{"compound": "isolated slab with 8 metal-atom layers built from bulk P21/c ZrO2 in the (110) orientation", "system": "HCl coverage of 1 per 39 Å² on each side", "method": "LDA on r2SCAN+rVV10 geometries", "remark": "not checked against measurements", "surface energy (mean of both faces, relative to the crystal and free HCl at 0 K) [J/m²]": 0.6, "energy relative to the bulk monoclinic (P21/c) phase and free HCl at 0 K [meV per cation]": 171.4, "energy change from the bare film (per HCl taken up, negative if favorable) [eV]": -2.389}
{"compound": "slab model of the tetragonal HfO2 (112) surface (P42/nmc, free-standing, 8 cation layers)", "system": "indexing cell: 3.6 × 3.6 × 5.2 Å, surface substitution: O → 2 Cl, count on each face: 1 per 36 Å² cell", "method": "PBEsol on r2SCAN+rVV10 geometries", "remark": "not checked against measurements; it may have no barrier to the lower form; only metastable", "surface energy (mean of both faces, relative to the crystal and free HCl and H2O at 0 K) [J/m²]": 0.5, "energy relative to the bulk monoclinic (P21/c) phase and free HCl and H2O at 0 K [meV per cation]": 288.7, "energy change from the bare film (per O replaced by 2 Cl, taking up HCl and giving off H2O, negative if favorable) [eV]": -2.635, "magnitude of the difference between its faces' vacuum levels [eV]": 0.00}